Simulation summary

compound; space group; theory; compression modulus [GPa]
Lu2Co3Ru; P63/mmc; r2SCAN meta-GGA; 141